r²SCAN run on post-spinel CaV2O4 finished: magnetic moment = 0.00 μB per atom
r²SCAN run on CdMnAl4Se8 in No. 81 finished: magnetic moment = 0.00 μB per atom